First-principles data

compound  symmetry  system  functional  heat of formation [eV atom⁻¹]  measured
K2Ag4Te2Se  C2/m  -  r2SCAN+rVV10  -0.6  -
Ba3ZnP3  Cmce  nonmagnetic calculation  r2SCAN  -1.1  -
V2MnC  P63/mmc  -  r2SCAN  -0.3  -
Zr4Sb3  I-43d  -  r2SCAN  -0.8  -
tantalum pentoxide  I41/amd  -  r2SCAN  -3.1  Ta2O5 (phase not stated): formation enthalpy = -2091.6 kJ/mol (298 K)
LaAu3Zn5  P21/m  -  r2SCAN  -0.5  -
InRuO3  Cmcm  -  r2SCAN  -1.2  -
La2HfO4  C2/m  -  r2SCAN  -3.4  -
LaMn4Al8  I4/mmm  -  r2SCAN  -0.3  -
NbFeNiAs  Cmcm  -  r2SCAN+rVV10  -0.4  -
Hf3V2O8  P2/c  -  r2SCAN  -3.3  -
Sc2TcO5  C2/c  -  r2SCAN  -3.0  -
Hf2W2MoTc2Zn  P4/mmm  -  r2SCAN  -0.2  -
Cr2SnSe5  C2/m  -  r2SCAN+rVV10  -0.7  -
AlTiSe3  Pm  -  r2SCAN+rVV10  -1.1  -
Cu2SnTaTe5  P2  -  r2SCAN+rVV10  -0.2  -
BaSnNbN3  Pna21  -  r2SCAN+rVV10  -0.9  -
NiAu4S3  Pm  -  r2SCAN+rVV10  -0.1  -
NaCuCoSe2  P3m1  -  r2SCAN  -0.6  -
SnN2O6  P21  -  r2SCAN+rVV10  -0.8  -
ordered CuTe0.2S0.8  Pm  -  r2SCAN  -0.2  -
FeMoCl6  P-62m  -  r2SCAN+U+rVV10  -1.1  -
Na2Se2O7  C2/c  -  HSE06  -1.1  Na2Se2O7 (phase not stated): formation enthalpy = -1.2504 eV/atom (single crystal, 298.15 K, from reaction with lead nitrate solution, solution calorimetry)
YFeSiH  P4/nmm  -  r2SCAN  -0.6  -